{"formula": "InAl7P2As6", "sg": "Pm", "case": "Pb-for-Al substitution (site 6 of 7), on 1 of 14 sublattice sites", "xc": "DFT-LDA", "remark": "doubtful: it includes the strain energy of another functional's geometry", "substitution energy [eV]": 2.04}
{"formula": "RaSr2S3", "sg": "P-3m1", "xc": "DFT (r2SCAN)", "volume [Å³/atom]": 30.3}